Calculated properties

zinc-blende InAs (space group F-43m); GFN1-xTB (tight binding); Vickers hardness (empirical model) 2.093 GPa; polycrystalline P-wave velocity 3.549 km s⁻¹; polycrystalline shear wave velocity 1.574 km s⁻¹; θD^el 173.8 K; vs observed: Knoop hardness 3.8 GPa, longitudinal speed of sound 4.35 km/s, transverse speed of sound 2.35 km/s, Debye temperature 249 K (sphalerite)
zinc-blende GaSb (space group F-43m); PET-MAD-S 1.6+D3(BJ) (machine-learned potential); Vickers hardness (empirical model) 4.368 GPa; polycrystalline P-wave velocity 4.008 km s⁻¹; polycrystalline shear wave velocity 2.274 km s⁻¹; θD^el 246.7 K; vs observed: Knoop hardness 448 kgf/mm² (zincblende, 300 K), longitudinal speed of sound 4.26 km/s (298 K), transverse speed of sound 2.52 km/s, Debye temperature 266 K (referred to 0 K)